Sr$_{6}$Ni$_{3}$O$_{11}$ in #71
functional: r2SCAN
K$_{0}$: 120 GPa

LaFeSi in #187
functional: r2SCAN
magnetic moment per atom: 0.00 Bohr magnetons per atom

ZrPS$_{4}$Cl in #2
functional: r2SCAN+rVV10
crystal density: 2.83 g cm⁻³
energy relative to competing phases: 36 meV/atom
E$_{coh}$: 4.38 eV/atom

MnRuIrSi in F-43m
functional: r2SCAN
site magnetic moment (max.): 3.62 μB
magnetic polarization J: 0.00 T
magnitude of the spin polarization at the Fermi level: 0.00 %
ferromagnetic stabilization energy relative to the lowest competing magnetic order: -4.8 meV per magnetic atom

Cu$_{5}$NiAl$_{6}$Se$_{12}$ in #25
functional: r2SCAN
crystal density: 4.79 g cm⁻³
energy relative to competing phases: 31 meV/atom
E$_{coh}$: 3.89 eV/atom
N(E$_{F}$): 0.03 per eV per atom

Sn$_{2}$SiO$_{4}$ in #115
functional: r2SCAN+rVV10
formation enthalpy: -2.06 eV/atom

Al$_{2}$GeO$_{5}$ in #15
functional: r2SCAN
magnetic moment per atom: 0.00 Bohr magnetons per atom

Mn$_{2}$Co$_{3}$(10-14) slab in #166
functional: r2SCAN
surface energy σ: 2.37 J m-2